DFT results

When a Ti_V center in VWRh6 in No. 187 (sublattice concentration 1/6) is calculated with HSE, the average DOS within approximately ±0.4 eV of the Fermi level is 0.509 states/eV per atom.
We ran RS-DDH on K substituting for Rb in RbPO3 in P21/c (1 in 8) and found that its computed widest DOS gap near the Fermi level E_F is 9.446 eV and its computed energy of the lowest unoccupied state relative to the highest occupied state is 9.446 eV.
When MnGe(10-10) surface in No. 191 (d_slab = 11.6 Å) is calculated with r²SCAN+rVV10, the net magnetic moment μ is 1.30 Bohr magnetons per atom.
When a Si_Ga center in LaYPd5Ga2 in No. 123 (sublattice concentration 1/8) is calculated with GGA-PBEsol, the substitution energy is -0.60 eV.
When a (11-20) film of LaFe2Si (about 8 Å thick (on the ordered crystal's own axes), with Ni for the outermost Fe) is calculated with HSE12s, the average DOS within approximately ±0.2 eV of the Fermi level is 0.481 states/eV per atom, the spin polarization near E_F is -8.95 % and the largest local spin magnetic moment μ_spin is 2.922 μ_B.
We ran MACE-MPA-0 (machine-learned potential) on Ta4WC5 in I4/mmm and found that its single-crystal elastic constant C44 is 161.7 GPa, its ν_VRH is 0.284, its longitudinal acoustic velocity (polycrystalline average) is 6.699 km/s, its transverse sound velocity v_t of the polycrystalline aggregate is 3.682 km/s and its elastic-constant Debye temperature T_D is 548.8 K.
We ran r²SCAN+rVV10 on a Vac_Mn^{0} center in melilite-type Sr2MnSi2O7 (48-atom supercell, elemental reference states) (remark: doubtful: it includes the strain energy of another functional's geometry) and found that its ΔE_f is 4.90 eV.
When MgHgS2(110) surface in No. 26 (d_slab = 10.6 Å) is calculated with HSEsol (remark: doubtful: it includes the strain energy of another functional's geometry), the surface energy σ is 0.40 J/m2.
We ran HSEsol on LaIrZn(11-20) surface in No. 187 (d_slab = 8.6 Å) and found that its WF is 3.27 eV.
We ran HSE on Zn2SeTe in No. 8 and found that its unit-cell parameter a is 13.88 Å, its unit-cell parameter b is 4.196 Å, its cell length c is 7.251 Å, its volumetric mass density is 5.391 g cm⁻³, its average distance from each atom to its closest neighbor is 2.519 Å and its lattice parameter β (conventional cell) is 100.2 degrees.
We ran PET-OMat-S (machine-learned potential) on Ca4Tl4S4Br3Cl in No. 160 (remark: doubtful: it includes the strain energy of another functional's geometry) and found that its formation energy is -1.55 eV atom⁻¹.
We ran r²SCAN on a Zn_Ag center (next to 8 Ag and 4 Au) in AuAg2 in No. 70 (sublattice concentration 1/16) and found that its substitution energy is -0.18 eV.
We ran PET-MAD-S 1.6 (machine-learned potential) on a neutral Br vacancy (site 1 of 2) in Rb2WClBr5 in I4mm (36-atom cell, from the pure elements) and found that its ΔE_f is 2.60 eV.
We ran HSE on a Vac_Se^{0} center (next to 3 Ga) in a sheet of InGa3Se3S (supercell of 48 atoms) and found that its computed widest DOS gap near the Fermi level E_F is 1.648 eV and its computed energy of the lowest unoccupied state relative to the highest occupied state is 1.648 eV.
We ran r²SCAN on a (100) film of IrCu (about 11 Å thick ({111} on the underlying cubic axes)) and found that its WF is 5.18 eV.
When Sr3Bi2(11-20) surface in No. 164 (d_slab = 14.1 Å) is calculated with WC, the E_vac − E_CBM is 3.14 eV.
We ran HSE on a Mo_Si center in alpha-FeSi2 (sublattice concentration 1/16) (remark: doubtful: it includes the strain energy of another functional's geometry) and found that its substitution energy is 2.09 eV.
When NbRh(001) surface in No. 51 (d_slab = 14.4 Å) is calculated with HISS, the average DOS within approximately ±0.2 eV of the Fermi level is 0.724 states/eV per atom.
When a neutral Al vacancy in MgAl2GeN4 in I-42m (40-atom cell) is calculated with DD-RSH-CAM (remark: doubtful), the computed widest DOS gap near the Fermi level E_F is 1.840 eV.
We ran r²SCAN on Ta8Ag(110) surface in No. 139 (d_slab = 13.6 Å) and found that its average DOS within approximately ±0.2 eV of the Fermi level is 1.047 states/eV per atom.
We ran optPBE-vdW on a Sb_Ga^{0} center (next to 4 P) in Ga8P5Sb3 in No. 146 (32-atom supercell, elemental reference states) (remark: doubtful: it includes the strain energy of another functional's geometry) and found that its ΔE_f is 0.94 eV.
When Pb substituting for Ga (next to 6 Ga, 1 Pd and 7 Ru) in Ru5PdGa6 in C2/m (1 in 12) is calculated with GGA-PBEsol, the substitution energy is 2.18 eV.
When Si substituting for P in a sheet of RhPCl2 (1 in 9) is calculated with GGA-PBEsol, the computed widest DOS gap near the Fermi level E_F is 1.577 eV and the computed energy of the lowest unoccupied state relative to the highest occupied state is 0.000 eV.
When Mg3HgTe2Se2 in No. 35 is calculated with r²SCAN (remark: doubtful), the hole conductivity effective mass (directional harmonic mean) is 0.342 mₑ.